Computed values

We ran r2SCAN on NbPdGa (space group P-6m2) and found that its atomic volume is 16 Å³/atom.

We ran r2SCAN on BeSnGe2P4 (space group I-4) and found that its atomic volume is 21 Å³/atom.

When InGa3P4 (space group Amm2) (in the unit cell of InGa3As4) is calculated with MS-B86bl, the calculated energy band gap is 0.8 eV.

We ran PBEsol on KNa4CuO2Se (space group P4/mmm) and found that its incompressibility is 35 GPa.

We ran r2SCAN on Mn5HgS2Te4 (space group P3m1) (in the unit cell of Cd5HgS2Te4) and found that its net magnetization is 2.1 μ_B/atom.

When HfRu3B (space group Pm-3m) is calculated with HISS+SOC, the calculated energy band gap is 0.0 eV.

We ran EAM (force field) on Pt4Pd5Au3 (space group Cm) and found that its isotropic aggregate VS is 1.654 km/s and its Debye temperature from elastic constants is 224.5 K.

When PNO2H6 (space group C2/m) is calculated with rVV10 (remark: without LO-TO splitting), the ω_max(Γ) is 1978 cm⁻¹.